Q: What does HSE06 give for Au1 Hf2 V1 [P4/mmm]?
A: The calculated band gap is 0.00 eV.